Ta5W in P-1, no. 2 | HISS | V/N 17.7 Å^3/atom
NaAuC2 in C2/m, no. 12 | GGA-PBEsol | highest Gamma-point phonon wavenumber of the calculated cell 1998 cm⁻¹
YZrF6 in Fm-3m, no. 225, +1.5% uniaxial strain along [110] | r²SCAN | min. optical phonon freq. at Γ (imag. as negative) 49.74 cm⁻¹
L12-ordered Au3Cu, -1% biaxial strain in the (110) plane | EAM (force field) | energy relative to the unstrained structure 1.828 meV/atom | average in-plane normal stress (+ tensile, − compressive) -1.867 GPa
KTlS in P3m1 | GGA-PBEsol | electron effective mass 0.28 m0
BaClBr in P4/nmm, no. 129 | PET-MAD-S 1.6 (machine-learned potential) | κ_l,avg (300 K) 1.864 W/mK | phonon thermal conductivity κ_ph in the plane normal to c at 300 K 1.972 W/mK | κ_L along the c axis at 300 K 1.646 W/mK | orientation-averaged phonon thermal conductivity at 300 K for isotopically pure material 1.871 W/mK
Na2PtS2 in Immm, no. 71 | r²SCAN (remark: without LO-TO splitting) | top zone-centre optical mode 356 cm⁻¹
CoNi7 in Fm-3m, no. 225, on the lattice of CoIr7 | HISS (remark: doubtful) | min. optical phonon freq. at Γ (imag. as negative) 102.4 cm⁻¹